Te2SO7 (Pmn21), interstitial O, in the growth that favours it most; r2SCAN+rVV10 with HSE06 band edges (remark: further charges may be stable); E_form at the VBM (q = +1) 1.56 eV; E_form at the VBM (q = 0) 2.84 eV; E_form at the VBM (q = -1) 4.81 eV; E_form at the VBM (q = -2) 6.56 eV
cubic Ba3InO(1 0 0) slab (Pm-3m), outermost layer BaIn, subsurface Ba2O and, on the other side, outermost layer Ba2O, subsurface BaIn; r2SCAN+rVV10; mean surface energy γ 0.57 J/m²; average of the principal surface stresses (mean of both faces, tension positive) 0.7 N/m